Computed values

compound, symmetry, case, functional, remark, result, experiment
erbium silicide Er5Si3, #193, -, "r2SCAN+rVV10, from the Fermi surface", -, average plasma frequency 1.89 eV, -
Li-Pt-Al compound Li3Pt4Al, #229, spin-orbit: if heavy, "Ziman's formula (on r2SCAN's electron-phonon coupling, with PBEsol's spin-orbit correction)", -, "phonon-limited TCR at room temperature (r2SCAN, including any SOC correction) 0.366 % per K", -
NiCo2(AsO4)2, #64, temperature: 300, "Boltzmann equation in PET-OMat, on a structure that the potential relaxed and DFT didn't", without scattering by spins, "orientationally averaged κph at room temperature from the BTE with MLIP force constants 7.08 W/(m K); κL along the highest-κL direction (BTE, MLIP, 300 K) 7.56 W/(m K); lattice thermal conductivity along the least conductive direction at room temperature (BTE, machine-learned potential) 6.63 W/(m K); highest-to-lowest directional ratio of lattice thermal conductivity κl at room temperature obtained by solving the BTE with a machine learning potential (MLP) 1.14; average isotopically pure lattice thermal conductivity at room temperature (BTE, machine-learning potential) 7.10 W/(m K); phonon thermal conductivity along a at room temperature from the BTE with MLIP force constants 7.03 W/(m K)", -
copper gold tantalum telluride Cu3Au3Ta2Te8, #160, temperature: 300, Boltzmann equation in r2SCAN+rVV10, -, "BTE-calculated mean phonon thermal conductivity κph at room temperature using the r²SCAN functional 1.98 W/(m K); worst-direction phonon thermal conductivity kph at room temperature (Boltzmann transport, r2SCAN) 1.95 W/(m K); r2SCAN Boltzmann-transport lattice thermal conductivity anisotropy (highest/lowest direction) at room temperature 1.03; mean relative phonon linewidth at room temperature (BTE, r2SCAN) 2.24 %; r2SCAN BTE coherent share of κ_lat at room temperature 2.74 %", -
praseodymium bromide PrBr3, #176, temperature: 300, "Boltzmann equation in PET-OMat, on a structure that the potential relaxed and DFT didn't", -, "ratio of coherences' conductivity κC to total lattice thermal conductivity at room temperature (Boltzmann equation, machine-learned force field) 16.11 %; fractional four-phonon scattering rate Γ4/Γ_tot of heat-carrying phonons at room temperature from the Boltzmann transport equation (BTE) using an ML interatomic potential 7.2 %; thermal-conductivity-weighted median phonon mean free path at room temperature from the BTE with a machine-learning interatomic potential 6.4 nm; phonon thermal conductivity along a at room temperature from the BTE with MLIP force constants 0.75 W/(m K); lattice thermal conductivity κb at room temperature from BTE calculations with an ML potential 0.75 W/(m K); lattice thermal conductivity along the c axis at room temperature (BTE, MLIP) 1.74 W/(m K)", -
tin phosphide SnP, #164, -, r2SCAN, -, shear modulus μ 25 GPa; Young's modulus of elasticity 64 GPa, -
AgHgZnInSeS3, P1, -, r2SCAN, -, energy relative to the most stable decomposition products 31 meV/atom, -
La2Pd3Si5, Ibam, -, r2SCAN, -, V/N 18.1 Å³/atom, -
Rb3Cd7TlIn3Sb13, #8, -, r2SCAN+rVV10, -, mass per unit volume 5.94 g/cc; crystal binding energy relative to isolated atoms 2.41 eV/atom, -
Ti-Os-Cd compound Ti6Os5Cd, #123, -, r2SCAN, -, shear modulus μ 117 GPa; Young's modulus of elasticity 295 GPa, -
palladium gold telluride PdAu2Te6, #162, -, "r2SCAN+rVV10, from the Fermi surface", -, average plasma frequency 6.20 eV, -
titanium niobium nitride TiNbN2, #123, -, r2SCAN, -, highest Γ-point phonon frequency without LO–TO splitting 534 1/cm; wavenumber of the softest optical phonon 172 1/cm; root mean square phonon frequency ω_rms 355 1/cm, -
BP, #186, temperature: 300, Boltzmann equation in r2SCAN+rVV10, -, "average lattice thermal conductivity at room temperature (r2SCAN+rVV10) 372.9 W/(m K); worst-direction phonon thermal conductivity kph at room temperature (Boltzmann transport, r2SCAN) 310.52 W/(m K); r2SCAN Boltzmann-transport lattice thermal conductivity anisotropy (highest/lowest direction) at room temperature 1.30; mean relative phonon linewidth at room temperature (BTE, r2SCAN) 0.15 %; r2SCAN BTE coherent share of κ_lat at room temperature 0.04 %", "BP (zincblende, F-43m): thermal conductivity 4.6 W/(cm K)"
sodium indium antimonide NaInSb2, #113, -, r2SCAN+rVV10, -, V/N 30.0 Å³/atom, -
Si3As2S3, #44, -, r2SCAN, -, clamped-ion permittivity ε∞ computed with the r2SCAN functional 7.38, -
Y-Ir compound YIr, #63, -, G₀W₀@r2SCAN, -, G0W0 quasiparticle lifetime of electrons 2 eV above the Fermi level 6.9 fs; G0W0 electron inelastic scattering length at 2 eV 3.0 nm; G0W0 electron inelastic scattering length at 5 eV 0.6 nm; G0W0 quasiparticle lifetime of holes 2 eV below the Fermi level 3.1 fs; G0W0 hole inelastic mean free path at 2 eV 1.0 nm, -